Calculations on a (0001) slab of hexagonal Nb4S8Tb [#194] with r²SCAN yield a surface energy of 0.79 J/m2.
With r²SCAN, we obtain for the (10-10) surface of MnPtGe [P-62m] a surface energy of 1.41 J/m2.
Calculations on a (100) slab of triclinic FMg16N23Sb8 [#1] with r²SCAN (remark: may be polar) yield a surface energy of 1.37 J/m2.
With r²SCAN, we obtain for a (010) slab of orthorhombic AgCaO4P [#63] a surface energy of 0.77 J/m2.
Calculations on the (110) surface of YTaO4 [I41/amd] with r²SCAN yield a surface energy of 0.87 J/m2.
With r²SCAN, we obtain for the (111) surface of Pt3In3Sn4 [Im-3m] a surface energy of 0.50 J/m2.
Calculations on a (011) slab of orthorhombic Hf2LiN3 [#71] with r²SCAN yield a surface energy of 1.40 J/m2.
With r²SCAN, we obtain for a (111) slab of cubic GaPdSn [#216] a surface energy of 0.78 J/m2.